DFT results

diamond cubic Si, Nbᵢ center, charge +1, spin 1, about C3v symmetry, nucleus: Si with 4 Si at 2.33 to 2.36 Å, 4.82 Å from the atom with the most spin, mean of 3 alike / HSE06 hybrid DFT (remark: sensitive to the k-mesh) / integrated spin magnetization in the atom's Voronoi volume: 0.027 electrons / integrated s spin density inside the atomic PAW sphere: 0.004 electrons / atomic p spin population ρp (PAW sphere): 0.010 electrons / d-orbital spin population in the atom's PAW sphere: 0.002 electrons